{"formula": "Al2NiMn2B2", "sg": "Cmmm", "xc": "DFT-PBEsol", "theoretical energy band gap [eV]": 0.00}
{"formula": "ordered Sn0.5625Si0.4375", "sg": "P3m1", "case": "at 2 GPa", "xc": "HSEsol", "theoretical energy band gap [eV]": 0.00}
{"formula": "InCaAsS", "sg": "R3m", "xc": "hybrid DFT (HSE06)", "theoretical energy band gap [eV]": 1.21}
{"formula": "CoGeO3 (cobalt metagermanate)", "sg": "R32", "case": "ferromagnetic order", "xc": "LDA+U", "theoretical energy band gap [eV]": 1.20}
{"formula": "Ni2Co3Ru3", "sg": "Immm", "case": "lattice fixed to that of Fe3Co3Ni2", "xc": "hybrid DFT (HSE06)", "theoretical energy band gap [eV]": 0.00}
{"formula": "AlIn6N5Sb2", "sg": "R3m", "xc": "hybrid DFT (HSE06)", "theoretical energy band gap [eV]": 0.00}
{"formula": "Cs2AlInC4O12", "sg": "P-1", "xc": "DD-r²SCANH", "theoretical energy band gap [eV]": 8.02}
{"formula": "CuNiCr2", "sg": "P4/mmm", "xc": "PBEsol+DMFT", "theoretical energy band gap [eV]": 0.00}
{"formula": "RuMgO4", "sg": "I4_1/a", "xc": "hybrid DFT (HSE06)", "remark": "doubtful", "theoretical energy band gap [eV]": 0.91}
{"formula": "Li2Ni9Fe", "sg": "P4/mmm", "xc": "PBEsol+DMFT", "theoretical energy band gap [eV]": 0.00}
{"formula": "Ba2AlGaSn2H2", "sg": "P3m1", "xc": "DSH", "theoretical energy band gap [eV]": 0.87}
{"formula": "Al2Pd5Lu", "sg": "I4/mmm", "xc": "hybrid DFT (HSE06)", "theoretical energy band gap [eV]": 0.00}